Q: What does r2SCAN meta-GGA give for Br1 Cl5 Eu3 in P3m1?
A: The net magnetic moment μ is 2.33 μ_B/atom.

Task: estimate the DFT (PBE) result for B6 Cu1 S3 in R-3.
Answer: volume 12.2 Å³/atom

Task: estimate the DFT (PBE) result for Mg2 Si1 in Cmc21.
Answer: net magnetic moment μ 0.00 μ_B/atom

Task: estimate the r2SCAN+rVV10 result for H5 Li1 O6 Te1 in P21.
Answer: ΔH_f -1.24 eV/atom

Task: estimate the r2SCAN+rVV10 result for N2 O2 P1 Ta1 in C2/c.
Answer: volumetric mass density 7.45 g/cm³ and cohesion energy 6.36 eV/atom

Q: What does PBEsol+DMFT at 600 K with a fixed double counting give for Al1 Ir2 Mn1 in P4/mmm (double counting: fixed, kelvin: 600)?
A: The spectral weight on magnetic ions normalised to the total at the poorer edge of the DMFT energy gap, assigned 0 if there is no gap or a broad band sets it is 0.0 %.

Q: What does r2SCAN+rVV10 give for Rb2CoO3 in Cmcm?
A: The largest local moment is 2.75 Bohr magnetons, the magnetic polarization J is 0.00 T and the min(E_non-FM) − E_FM is -388 meV per magnetic atom.

Q: What does r2SCAN meta-GGA give for RbMnCrSe2 in I-4m2?
A: The E_hull (compound itself excluded from the hull) is 24 meV atom⁻¹.

Q: What does HSE06 hybrid DFT give for Cu1 La1 Mg1 S2 Se1 in Cmcm?
A: The calculated smallest direct band-gap energy E_g,dir is 2.12 eV.

Q: What does r2SCAN meta-GGA give for Be2 Eu2 Si4 Y1 in Cmmm?
A: The shear modulus is 71 GPa and the E is 165 GPa.

Q: What does r2SCAN meta-GGA give for La3MnPO3Te in P4/nmm?
A: The volume is 20.6 Å³/atom.

Q: What does r2SCAN meta-GGA give for Al1 Ca2 Ir3 in P63/mmc?
A: The net magnetic moment μ is 0.00 μ_B/atom.

Task: estimate the r2SCAN meta-GGA result for As1 Na1 O6 Te1 in P312.
Answer: net magnetic moment μ 0.00 μ_B/atom

Task: estimate the HSE06 hybrid DFT result for KAuTe in P63/mmc.
Answer: ΔH_f -0.75 eV/atom

Q: What does r2SCAN meta-GGA give for Cu1 Li1 O2 in R-3m?
A: The largest local moment is 1.01 Bohr magnetons, the magnetic polarization J is 0.00 T and the min(E_non-FM) − E_FM is -12.1 meV per magnetic atom.

Task: estimate the r2SCAN+U result for Fe2F5 in C2.
Answer: ΔH_f -2.51 eV/atom